Calculated properties

| crystal | system | functional | remark | result |
|---|---|---|---|---|
| H₃O⁺-mediated hydrolytic cleavage of the Si–Si bond in the silicon model cluster SiH₂(OH)-SiH₃ in aqueous acid | 3 further explicit waters, etchant at 1 mol/L, direct path with no adduct | r2SCAN-D4/SMD//B3LYP-D4 | this method missed its lab check; probably too high, as the hydronium must stay beside the bond | Gibbs energy change ΔG for forming the prereaction complex from the separated reactants at 25 °C 26.9 kJ/mol; G(TS) − G(separated reactants) at 25 °C for forming Si-O, breaking Si-Si and transferring 3 H 148.8 kJ/mol; relative Gibbs energy of the post-reaction complex (25 °C, separated reactants as zero) -64.0 kJ/mol |
| the aqueous oxidation of the Si-Si bond of SiH3-SiH3 (a cluster model of silicon) by H2O2 | 1 further explicit water, etchant at 1 mol/L, one-step oxidation | LC-ωPBE-D3(BJ)/SMD//B3LYP-D4 | this method missed its lab check | Gibbs energy change ΔG for forming the prereaction complex from the separated reactants at 25 °C 28.0 kJ/mol; Gibbs free energy of activation from the separated reactants, 2 × Si–O formed, Si–Si and O–O broken, T = 25 °C 150.0 kJ/mol; relative Gibbs energy of the post-reaction complex (25 °C, separated reactants as zero) -467.7 kJ/mol |
| acidic Si–O hydrolysis (cluster: SiF₃-OSi(OH)₃, model for: SiO₂, etchant: aq. H₃O⁺) | 4 further explicit waters, etchant at 1 mol/L, associative path | r2SCAN-D4/SMD//B3LYP-D4 | this method missed its lab check; probably too high, as the hydronium must stay beside the bond | Gibbs energy change ΔG for forming the prereaction complex from the separated reactants at 25 °C 18.5 kJ/mol; Gibbs free energy change at 25 °C from the separated reactants to transition state 1 (Si-O bond-forming step) 33.7 kJ/mol; Gibbs energy change from the separated reactants to the first intermediate (adduct) at 25 °C 24.6 kJ/mol; free energy of intermediate 2 (an adduct) with respect to the isolated reactants at 25 °C 29.0 kJ/mol; relative Gibbs energy of the third transition state (hydrogen transfer, 25 °C, separated reactants = 0) 40.8 kJ/mol; Gibbs free energy of the third intermediate (adduct) relative to the separated reactants at 25 °C 43.2 kJ/mol |
| the aqueous cleavage of the Zn-O bond of Zn(OH)(H2O)2-OSn(OH)3 (a cluster model of an oxide of In, Ga, Zn or Sn, such as IGZO or ITO) by HCl | 3 further explicit waters, etchant at 1 mol/L, its parts already together, a path on which the metal first binds the new group | ωB97M-V/C-PCM//B3LYP-D4 | this method missed its lab check; includes the metal's uptake of water; the metal may hold too few waters; forms with a further bridge, which can be much lower, were left out | Gibbs energy change ΔG for forming the prereaction complex from the separated reactants at 25 °C -165.6 kJ/mol; Gibbs free energy change at 25 °C from the separated reactants to transition state 1 (Zn-Cl bond-forming step) -152.3 kJ/mol; ΔG(INT) relative to isolated reactants (bond unbroken, new metal-bound group other than H₂O, T = 25 °C) -183.7 kJ/mol; Gibbs free energy of TS2 (Zn–O bond cleavage) relative to the separated reactants at 25 °C -154.0 kJ/mol; relative Gibbs energy of the post-reaction complex (25 °C, separated reactants as zero) -177.2 kJ/mol |
| aqueous cleavage of the Zn-O bond of Zn(OH)(H2O)2-OZn(OH)(H2O)2 (a cluster model of an oxide of In, Ga, Zn or Sn, such as IGZO or ITO) by HF2⁻ with NH4⁺ | 3 further explicit waters, etchant at 1 mol/L, its parts already together, a path on which the metal first binds the new group | ωB97M-V/C-PCM//B3LYP-D4 | this method missed its lab check; includes the metal's uptake of water; the metal may hold too few waters; forms with a further bridge, which can be much lower, were left out | Gibbs energy change ΔG for forming the prereaction complex from the separated reactants at 25 °C -50.4 kJ/mol; Gibbs free energy change at 25 °C from the separated reactants to transition state 1 (Zn-F bond-forming step) -29.5 kJ/mol; Gibbs free energy of TS2 (Zn–O bond cleavage) relative to the separated reactants at 25 °C -22.2 kJ/mol; relative Gibbs energy of the post-reaction complex (25 °C, separated reactants as zero) -45.0 kJ/mol |
| Si-N bond-breaking reaction in wet etching of silicon nitride by aqueous F⁻ (cluster model SiF₃-N(SiH₃)₂) | 6 further explicit waters, etchant at 1 mol/L, associative path | ωB97M-V/SMD//B3LYP-D4 | this method missed its lab check | Gibbs energy change ΔG for forming the prereaction complex from the separated reactants at 25 °C 10.9 kJ/mol; Gibbs energy change from the separated reactants to the first intermediate (adduct) at 25 °C -38.2 kJ/mol; ΔG‡(TS2) with respect to the separated reactants for Si–O bond formation at 25 °C -15.1 kJ/mol; free energy of intermediate 2 (an adduct) with respect to the isolated reactants at 25 °C -31.7 kJ/mol; ΔG(separated reactants → TS3) at 25 °C with 2 H transfers in TS3 10.8 kJ/mol; Gibbs free energy of the third intermediate (adduct) relative to the separated reactants at 25 °C -41.8 kJ/mol |
| reaction Si(SiH₃)(OH)₂-SiH₃ + OH⁻ (Si-Si cleavage, aqueous, Si cluster model) | 1 further explicit water, etchant at 1 mol/L, associative path | DLPNO-CCSD(T)/CBS//B3LYP-D4 plus ωB97M-V/SMD solvation | this method missed its lab check; with so few waters the separated reactants lie too high, so the etchant seems too reactive | Gibbs energy change ΔG for forming the prereaction complex from the separated reactants at 25 °C -29.9 kJ/mol; Gibbs free energy of the first transition state (Si-O bond formation and 2 H transfers) relative to the separated reactants at 25 °C 20.2 kJ/mol; Gibbs energy change from the separated reactants to the first intermediate (adduct) at 25 °C -20.2 kJ/mol; Gibbs free energy ΔG at 25 °C of the second transition state, in which the Si–Si bond breaks, referenced to infinitely separated reactants -9.4 kJ/mol; Gibbs free energy of the second intermediate (bond cleaved, new group on the central atom) relative to the separated reactants at 25 °C -45.7 kJ/mol; relative Gibbs energy of the third transition state (hydrogen transfer, 25 °C, separated reactants = 0) -33.9 kJ/mol |
| the aqueous cleavage of the Si-N bond of Si(OH)3-NHSi(OH)3 (a cluster model of silicon nitride) by F⁻ with NH4⁺ | 3 further explicit waters, etchant at 1 mol/L, its parts already together, associative path | ωB97M-V/C-PCM//B3LYP-D4 | this method missed its lab check | Gibbs energy change ΔG for forming the prereaction complex from the separated reactants at 25 °C -3.0 kJ/mol; Gibbs free energy change at 25 °C from the separated reactants to transition state 1 (Si-F bond-forming step) 28.7 kJ/mol; Gibbs energy change from the separated reactants to the first intermediate (adduct) at 25 °C 15.9 kJ/mol; Gibbs free energy change from the isolated reactants to the second transition state (hydrogen transfer) at 25 °C 28.9 kJ/mol; free energy of intermediate 2 (an adduct) with respect to the isolated reactants at 25 °C -1.2 kJ/mol; free energy of the third transition state (Si-N bond breaking) with respect to the isolated reactants at 25 °C 15.1 kJ/mol |
| reaction Si(OH)₃-SiH₂SiH₃ + OH⁻ (Si-Si cleavage, aqueous, Si cluster model) | 3 further explicit waters, etchant at 1 mol/L, associative path | LC-ωPBE-D3(BJ)/SMD//B3LYP-D4 | this method missed its lab check | Gibbs energy change ΔG for forming the prereaction complex from the separated reactants at 25 °C -10.5 kJ/mol; Gibbs free energy change at 25 °C from the separated reactants to transition state 1 (Si-O bond-forming step) 39.1 kJ/mol; Gibbs energy change from the separated reactants to the first intermediate (adduct) at 25 °C 10.7 kJ/mol; Gibbs free energy ΔG at 25 °C of the second transition state, in which the Si–Si bond breaks, referenced to infinitely separated reactants 30.5 kJ/mol; Gibbs free energy of the second intermediate (bond cleaved, new group on the central atom) relative to the separated reactants at 25 °C -8.0 kJ/mol; relative Gibbs energy of the third transition state (hydrogen transfer, 25 °C, separated reactants = 0) -3.2 kJ/mol |
| splitting of the Ge-Ge bond by HF under aqueous conditions in the GeH₂(GeH₃)-GeH₃ cluster representing germanium | 6 further explicit waters, etchant at 1 mol/L, direct path with no adduct | ωB97M-V/SMD//B3LYP-D4 | this method missed its lab check | Gibbs energy change ΔG for forming the prereaction complex from the separated reactants at 25 °C 21.9 kJ/mol; relative free energy of the transition state with respect to the separated reactants, Ge-F forms, Ge-Ge breaks and H transfers, 25 °C 154.5 kJ/mol; relative Gibbs energy of the post-reaction complex (25 °C, separated reactants as zero) 36.9 kJ/mol |
| Si–Ge bond oxidation by aqueous H₂O₂/HF in the SiH(OH)₂-GeH₃ cluster model of SiGe | 3 further explicit waters, etchant at 1 mol/L, its parts already together, multistep oxidation | r2SCAN-D4/SMD//B3LYP-D4 | this method missed its lab check | Gibbs energy change ΔG for forming the prereaction complex from the separated reactants at 25 °C 5.8 kJ/mol; G(TS1) − G(separated reactants) for Si–O bond formation with H transfer at 25 °C 51.7 kJ/mol; Gibbs energy change from the separated reactants to the first intermediate (adduct) at 25 °C 53.5 kJ/mol; Gibbs free energy change from the isolated reactants to the second transition state (hydrogen transfer) at 25 °C 50.4 kJ/mol; free energy of intermediate 2 (an adduct) with respect to the isolated reactants at 25 °C 40.2 kJ/mol; free energy of transition state 3 relative to the isolated reactants, Ge-O bond forming while the Si-Ge and O-O bonds break with H transfer, 25 °C 38.0 kJ/mol |
| aqueous-phase oxidation of AlCl₂(H₂O)-SbH₂ (a model cluster for AlSb) with H₂O₂ at the Al-Sb bond | 3 further explicit waters, etchant at 1 mol/L, multistep oxidation | LC-ωPBE-D3(BJ)/SMD//B3LYP-D4 | this method missed its lab check; includes the metal's uptake of water; the metal may hold too few waters | Gibbs energy change ΔG for forming the prereaction complex from the separated reactants at 25 °C -0.2 kJ/mol; Gibbs free energy change at 25 °C from the separated reactants to transition state 1 (Al-O bond-forming step) 18.2 kJ/mol; ΔG(INT) relative to isolated reactants (bond unbroken, new metal-bound group other than H₂O, T = 25 °C) 14.7 kJ/mol; Gibbs free energy change from the free reactants to the second transition state (Sb–O bond forms as the Al–Sb and O–O bonds break and hydrogen is transferred) at 25 °C 58.1 kJ/mol; relative Gibbs energy of the post-reaction complex (25 °C, separated reactants as zero) -434.0 kJ/mol |
| aqueous Zr(OH)₃-OZr(OH)₃ + HF₂⁻ reaction (Zr–O cleavage, ZrO₂ cluster model) | 4 further explicit waters, etchant at 1 mol/L, a path on which the metal first binds the new group | LC-ωPBE-D3(BJ)/SMD//B3LYP-D4 | this method missed its lab check; includes the metal's uptake of water; the metal may hold too few waters; forms with a further bridge, which can be much lower, were left out | Gibbs energy change ΔG for forming the prereaction complex from the separated reactants at 25 °C -89.5 kJ/mol; Gibbs free energy change at 25 °C from the separated reactants to transition state 1 (Zr-F bond-forming step) -57.2 kJ/mol; Gibbs energy change at 25 °C from the separated reactants to the first intermediate (bond uncleaved, metal bearing a new group other than water) -121.2 kJ/mol; relative Gibbs free energy of transition state 2 vs. separated reactants, Zr–F bond forming and Zr–O bond breaking, at 25 °C -92.8 kJ/mol; ΔG of the second intermediate vs. separated reactants (bond intact, new ligand other than H2O on the metal, 25 °C) -154.5 kJ/mol; Gibbs energy of the third transition state relative to the separated reactants (Zr-O forms and Zr-O breaks, 25 °C) -96.1 kJ/mol |
| aqueous cleavage of the Hf-O bond of Hf(OH)3-OZr(OH)3 (a cluster model of doped or mixed HfO2) by water | 3 further explicit waters, in pure water, hydrolysis | ωB97M-V/SMD//B3LYP-D4 | this method missed its lab check; includes the metal's uptake of water; the metal may hold too few waters; forms with a further bridge, which can be much lower, were left out | Gibbs energy change ΔG for forming the prereaction complex from the separated reactants at 25 °C -101.4 kJ/mol; Gibbs energy of the activated complex for hafnium–oxygen bond rupture minus that of the isolated reactants at 25 °C -46.6 kJ/mol; relative Gibbs energy of the post-reaction complex (25 °C, separated reactants as zero) -63.5 kJ/mol |
| aqueous-phase Si–N bond scission by H₃PO₄ + H₃O⁺ in the SiCN model cluster Si(CH₃)(OH)₂-NHSiH₃ | 3 further explicit waters, etchant at 1 mol/L, its parts already together, associative path | r2SCAN-D4/SMD//B3LYP-D4 | this method missed its lab check | Gibbs energy change ΔG for forming the prereaction complex from the separated reactants at 25 °C 2.5 kJ/mol; Gibbs free energy change at 25 °C from the separated reactants to transition state 1 (Si-O bond-forming step) 38.6 kJ/mol; Gibbs free energy of the intermediate (adduct) relative to the separated reactants at 25 °C 8.9 kJ/mol; relative Gibbs energy of the post-reaction complex (25 °C, separated reactants as zero) -53.3 kJ/mol |
| the aqueous cleavage of the Si-Ge bond of Si(OH)3-Ge(GeH3)3 (a cluster model of SiGe) by water | 3 further explicit waters, in pure water, associative path | ωB97M-V/C-PCM//B3LYP-D4 | this method missed its lab check | Gibbs energy change ΔG for forming the prereaction complex from the separated reactants at 25 °C 9.9 kJ/mol; Gibbs free energy change at 25 °C from the separated reactants to transition state 1 (Si-O bond-forming step) 62.6 kJ/mol; Gibbs energy change from the separated reactants to the first intermediate (adduct) at 25 °C 61.0 kJ/mol; Gibbs free energy of TS2 (Si–Ge bond cleavage) relative to the separated reactants at 25 °C 59.1 kJ/mol; Gibbs free energy of the second intermediate (bond cleaved, new group on the central atom) relative to the separated reactants at 25 °C 47.2 kJ/mol; relative Gibbs energy of the third transition state (hydrogen transfer, 25 °C, separated reactants = 0) 68.3 kJ/mol |